HSE06 (partly with r2SCAN force constants) + T-matrix and Boltzmann transport gives a substitutional Ru impurity at the C site (Ru_{C}) in 4H-SiC (4H polytype, quasi-cubic (k) C site, neutral, 1e20 defects/cm³) (remark: the same calculation in r2SCAN missed its lab check; from a small supercell, whose images affect the defect strongly; rough, as it relaxed to another structure than r2SCAN's; that move may be an artifact of one k-point) a κ_lat perpendicular to c at room temperature of 147 W m-1 K-1 and a κL ∥ c at room temperature of 131 W m-1 K-1.
r2SCAN + T-matrix and Boltzmann transport predicts that a substitutional vanadium impurity at the Al site in wurtzite AlN (charge +2, no free-carrier scattering, 1e20 defects/cm³, averaged over directions) (remark: this method missed its lab check on dopants that give free carriers; the defect's scattering is probably a little low) has a κL (300 K, boundary MFP 20 nm) of 29.8 W m-1 K-1, a κL (300 K, boundary MFP 100 nm) of 67.2 W m-1 K-1 and a κL (300 K, boundary MFP 1000 nm) of 130 W m-1 K-1.
PBEsol (partly with r2SCAN force constants) + T-matrix and Boltzmann transport gives a substitutional C impurity at the In site (C_{In}) in c-In2O3 (C2-symmetric In site, charge +1, C relaxed off the site, like an interstitial beside a vacancy, no free-carrier scattering) (remark: the same calculation in r2SCAN missed its lab check on dopants that give free carriers; the defect's scattering is probably a little low; rough, as an atom is too loosely held to be harmonic) a κph (T = 300 K, n_def = 1 × 10¹⁷ cm⁻³) of 12.8 W m-1 K-1, a lattice component of the thermal conductivity at room temperature with 1 × 10¹⁸ defects per cm³ of 12.7 W m-1 K-1, a κL at room temperature with 1 × 10¹⁹ defects/cm³ of 11.9 W m-1 K-1 and a κ_latt(300 K) at a defect concentration of 1×10²⁰ cm⁻³ of 8.50 W m-1 K-1.
PBEsol (partly with r2SCAN force constants) + T-matrix and Boltzmann transport gives a Fe interstitial (Fe_{i}) in diamond (C) (charge -1, 1 unpaired electron, no free-carrier scattering, 1e20 defects/cm³) (remark: the same calculation in r2SCAN missed its lab check on dopants that give free carriers; leaves out scattering by the defect's spin or reorientation; rough, as its spin state depends on the k-points; sensitive to a small gap between the defect's levels) a κL (300 K, boundary MFP 20 nm) of 52.9 W m-1 K-1, a κL (300 K, boundary MFP 100 nm) of 109 W m-1 K-1 and a κL (300 K, boundary MFP 1000 nm) of 159 W m-1 K-1.